## one N atom replacing one O atom in a-InGaZnO4 at a reduced density of 4.75 g/cm³, site: O, original first shell: 3 Zn at 1.95/2.00/2.05 Å + 1 In at 2.06 Å
r²SCAN results
remark: a learned potential made the glass; not checked against measurements, and a related check on crystals missed; a single hole may be bound too weakly; one site in one model
transition level below conduction band (+1/0): 0.68 eV
transition level below conduction band (0/-1): 0.41 eV
transition level above valence band (+1/0): 0.82 eV
transition level above valence band (0/-1): 1.09 eV

## a shorted capacitor of polar (Pca21) Hf0.5Zr0.5O2 (001) between W(110) electrodes, 8 cation planes thick, ordered alloy, bcc W strained to fit the film, abrupt single-domain model, polarization counted from cubic fluorite, with 1/2 O removed and 1/2 F added for each outermost cation at its top interface, polarized away from the top interface, at the interface that the polarization points away from
r2SCAN+rVV10 results
remark: not checked against measurements
greatest height of the film's O beyond its outermost cations: 1.31 Å

## reaction in water in which H2SO5 oxidizes the Si–C bond of Si(OH)3-CH3 (a molecular model of an organosilicate low-k material), 3 extra waters included explicitly, relative to the preassociated etchant at 1 M, multistep oxidation path
ωB97M-V/SMD//B3LYP-D4 results
remark: this method missed its lab check; the change with temperature is unreliable; probably too high, as this functional overestimates saddles with a long O-O bond
Gibbs energy barrier at 80 °C (largest rise from the reactants or any minimum reached first): 173.7 kJ/mol
log10 of the Eyring rate per bond in s⁻¹ (80 °C, 1 mol/L of preassociated etchant): -12.8
Gibbs energy barrier at 130 °C (largest rise from the reactants or any minimum reached first): 184.5 kJ/mol
log10 of the Eyring rate per bond in s⁻¹ (130 °C, 1 mol/L of preassociated etchant): -11.0

## COH_ads → CO_ads + H_ads on silicon-terminated TaSi2(10-12)
rev-vdW-DF2 results
remark: not checked against measurements
reaction energy (each species adsorbed separately): -0.76 eV

## polar orthorhombic (Pca21) HfO2, (001) film at -3% biaxial strain, single domain, axis 1 the long one and 3 along the polarization as counted from fluorite
LDA results
remark: not checked against measurements
elastic constant C11: 521 GPa
elastic constant C22: 426 GPa
elastic constant C33: 459 GPa
elastic constant C23: 175 GPa
elastic constant C13: 173 GPa
elastic constant C12: 244 GPa

## an O vacancy holding one H in amorphous In-Zn oxide (In:Zn = 1:3), mean over 10 sites with 1 In + 3 Zn around the site
HSE06 results
remark: a learned potential made the glass; not checked against measurements; the RPA puts such levels lower in energy; some of its traps are shallow in r2SCAN, and may ionise in a larger cell
transition level below conduction band (+1/-1, after any downhill hop at each charge): -1.04 eV

## product-side complex on the gas-phase ligand-exchange pathway from BBr3 + Al(CH3)3 to BBr2CH3 + Al(CH3)2Br, singlet spin state
ωB97M-V//ωB97X-D3(BJ) results
remark: not checked against measurements
enthalpy at 298 K relative to the separated reactants: -168.5 kJ/mol

## the reaction NbH* → Nb* + H* on Si-terminated NbSi2(10-12)
optB88-vdW//rev-vdW-DF2 results
remark: the same calculation in rev-vdW-DF2 missed its lab check; the surface itself rearranges
activation barrier from the adsorbed reactant: 0.50 eV